[r²SCAN+rVV10] a shorted capacitor of wurtzite Al0.67Sc0.33N (0001) between Ir-ended IrAl(001) electrodes, 8 cation planes thick, ordered alloy with zigzag chains of the rarer cation, CsCl-type IrAl strained to fit the film, abrupt single-domain model, at the interface that the polarization points toward (remark: not checked against measurements; the electrode is strained by up to 5.7%): areal number density of film Sc to electrode Ir contacts = 13.3 per nm², minimum distance between Sc in the film and Ir in the electrode = 2.59 Å, mean separation of film Sc and electrode Ir atoms in contact across the interface = 2.99 Å, areal number density of film Sc to electrode Al contacts = 1.2 per nm², minimum distance between Sc in the film and Al in the electrode = 3.45 Å, mean separation of film Sc and electrode Al atoms in contact across the interface = 3.45 Å